Simulation summary

| compound | space group | functional | static refractive index n(0) | ε_inf | RI at 589 nm | long-wavelength refractive-index anisotropy | birefringence Δn at 589 nm | reciprocal dispersive power |
|---|---|---|---|---|---|---|---|---|
| rhombohedral AuRbF6 | R-3m, no. 166 | r2SCAN shifted to the HSE06 gap | 1.66 | 2.75 | 1.69 | 0.030 | 0.033 | 30 |